{"compound": "clean Si(111)-2×2 with adatoms", "system": "band of the antisymmetric Si-H stretch of SiH2 bonded to two Si (one mode per cell) at the reacting site after the step Si2H6(g) → Si2H5* + H* (at an adatom and the nearest rest atom (bare Si and bare Si)), supercell cross-section 1.5 nm²", "method": "PBEsol", "remark": "not checked against measurements; the product may have lower forms", "out-of-plane IR intensity per cell [km/mol]": 0.7}